Computed values

With PET-MAD-S 1.6 (machine-learned potential), we obtain for the (100) surface plane of cesium telluride Cs2Te3 [Immm, #71] (8.8 Å film) a surface energy σ of 0.1 J m-2.

With HSE06, we obtain for the (110) surface of ZrTa2Nb3 [P4/mmm] (9.3 Å film) (remark: doubtful: it includes the strain energy of another functional's geometry) a surface energy σ of 2.1 J m-2.

Calculations on the (001) surface of Lu2TiO5 [Cmcm] (15.4 Å film) with r2SCAN+D3(BJ)-ATM yield a surface energy σ of 1.7 J m-2.

Calculations on the (110) surface plane of potassium palladium selenide K2Pd3Se4 [Fmmm, #69] (8.2 Å film) with HSE06 (remark: doubtful: it includes the strain energy of another functional's geometry) yield a surface energy σ of 0.8 J m-2.

With r2SCAN, we obtain for the (001) surface plane of indium gallium aluminum selenide In2GaAlSe6 [C2/c, #15] (10.5 Å film) a surface energy σ of 0.3 J m-2.

Calculations on the (10-10) surface plane of La-Ag-Zn compound LaAg3Zn2 [P6_3/mmc, #194] (7.9 Å film) with r2SCAN (remark: doubtful: the cells may differ in a second way, such as a distortion that only some of them made, so their differences needn't come from the stated change) yield a surface energy σ of 1.0 J m-2.

Calculations on the (10-11) surface plane of nickel germanide Ni3Ge2 [R-3m, #166] (8.3 Å film) with SevenNet-l3i5 (machine-learned potential) yield a surface energy σ of 1.1 J m-2.

Calculations on the (110) surface plane of Pd-Au-Ag compound Pd2Au2Ag3 [C2/m, #12] (7.3 Å film) with r2SCAN+SOC yield a surface energy σ of 1.4 J m-2.

Calculations on the (110) surface of ScTi4In5 [P4/mmm] (8.5 Å film) with r2SCAN+D3(BJ) yield a surface energy σ of 1.4 J m-2.

Calculations on the (11-20) surface plane of LiLuSTe [P3m1, #156] (8.2 Å film) with PBEsol yield a surface energy σ of 0.6 J m-2.

Calculations on the (10-10) surface plane of indium sulfide In2S [P31m, #157] (22.8 Å film) with PBEsol yield a surface energy σ of 0.4 J m-2.

Calculations on the (110) surface plane of Fe-Co-Al compound Fe4CoAl [P4/mmm, #123] (7.9 Å film) with HSE06 (remark: doubtful: it includes the strain energy of another functional's geometry) yield a surface energy σ of 2.1 J m-2.